Calculated properties

formula, symmetry, system, functional, remark, result
ordered GaSe0.25S0.75, P3m1, "+1.5% equibiaxial strain in (0001), other strain components zero", r2SCAN+D3(BJ), -, mean electron mass 0.21 m_e
GeSiN2O, P2_1, under biaxial strain of +1.5% in the (010) plane, GGA-PBEsol, -, static permittivity 6.9
PbSi4C5, R3m, under biaxial strain of -1.2% in the (0001) plane, GGA-PBE, -, mean electron mass 0.38 m_e
ScGaAlN3, Cmcm, -, GGA-PBE, -, volume 10.1 Å³/atom
Fe3In2, R-3m, -, PET-OMat-S (machine-learned potential), -, elastic constant C44 30.43 GPa
AgAl, Cmmm, -, DFT-LDA, -, density of states within about 0.2 eV of the Fermi level 0.262 states/eV per atom; mean Fermi velocity 10.59 10⁵ m/s
Al5InN6, P31m, -3% biaxial strain in the (0001) plane, HSE, -, calculated band gap 4.30 eV
Cd3SnTe4, P4/mmm, -, GGA-PBE, -, volume 29.7 Å³/atom
ordered Hf0.5Zr0.5O2, I4_1/a, -, MACE-MPA-0 (machine-learned potential), -, energy relative to the C2/m structure -32.03 meV/atom
TaNbO5, Pm, "+2% biaxial strain in the (010) plane, other dimensions held", HSE06@PBE, -, calculated band gap 3.84 eV
MnGeO3 ilmenite, -, -, WC, -, net moment 0.00 μB/atom
In4Ga4As7Sb, Amm2, "ε_[100] = -0.8%, uniaxial", GGA-PBEsol, -, lattice constant a 4.163 Å; lattice constant b 8.381 Å; lattice constant c 23.87 Å; density 5.521 g/cm³; mean distance to the nearest neighbour 2.525 Å; shortest distance from Ga to its first shell of neighbours 2.482 Å
Co5PtNi4, P3m1, -, DFT-LDA, -, net moment 1.15 μB/atom
Ba2FeNbO6, P4/mmm, -, PBE+U, not the ground state, net moment 0.49 μB/atom
BaCl2, P-3m1, -, GW (G0W0 from PBE), -, calculated band gap 7.26 eV
YScGa4N6, Cm, -, WC, -, calculated smallest direct gap 2.545 eV
LaAl2Ge2, P-3m1, -0.75% biaxial strain in the (0001) plane, GGA-PBE, -, "density of states within about 0.2 eV of the Fermi level 0.376 states/eV per atom; energy relative to the unstrained cell 0.798 meV/atom; mean in-plane stress, positive in tension -0.764 GPa"
VNb2TaSi4, Pmm2, -, GGA-PBE, -, volume 15.4 Å³/atom
HfCrCSi, R3m, at 6 GPa, DFT-LDA, -, density of states within about 0.2 eV of the Fermi level 0.528 states/eV per atom; mean Fermi velocity 2.359 10⁵ m/s
MgCd4ZnTe6, Cm, "+1% biaxial strain in the (001) plane, other dimensions held", DFT-LDA, -, mean electron mass 0.06 m_e
BiFe2AlO6, R3, under biaxial strain of -3% in the (0001) plane, GGA-PBE, -, net moment 0.00 μB/atom
TiWSi4, Amm2, under biaxial strain of -3.6% in the (001) plane, GGA-PBE, -, volume 13.8 Å³/atom
InGaMgO4, R3m, under +2.4% shear between [1-100] and [0001], DFT-LDA, -, energy relative to the unstrained cell 1.431 meV/atom; shear stress 1.689 GPa
NbPBr, P-6m2, under biaxial strain of -1.5% in the (0001) plane, PBE+D3(BJ), -, "density of states within about 0.2 eV of the Fermi level 0.394 states/eV per atom; energy relative to the unstrained cell 4.082 meV/atom; mean in-plane stress, positive in tension -2.393 GPa"